Computed values

Crystal; Theory; Remark; Closest Ru separation at the energetically most favourable adsorption site [Å]; Adatom z coordinate at its ground-state site, with the clean surface's topmost atom at z = 0 [Å]; Bader partial charge at the energetically preferred site [e]; Absolute value of the Hirshfeld-projected spin moment on the adatom, most stable site [μB]
a single W adatom on Ru(0001) with Sn in a quarter of its top layer; PBEsol; the added element's arrangement is assumed; 2.32; 1.15; 0.43; 0.00